Simulation summary

Li2SrCa2O4 (R-3m, no. 166), species: Li / DFT (r2SCAN) / energy to give off solid Li: 2.80 eV per Li atom / mass that the first step gives off as Li: 5.7 %